Calculated properties

| Formula | System | Theory | Remark | O 1s core-level binding energy (CLBE, from the surface's pre-adsorption vacuum level, aligned to one measured peak) [eV] | O 1s core-level shift with respect to the substrate line [eV] |
|---|---|---|---|---|---|
| α-cristobalite SiO2(101) with 4.9 Q³ silanols/nm² | O atom (in CH3O3S; bonded to S) of the adsorbed product of the step OH* + MeSO3H → O3SMe* + H2O, coverage 0.61 per nm² | HSE06 ΔSCF on r2SCAN+rVV10 geometries | its lab check passed, but had no case like this; the product may have lower forms | 538.22 | 0.26 |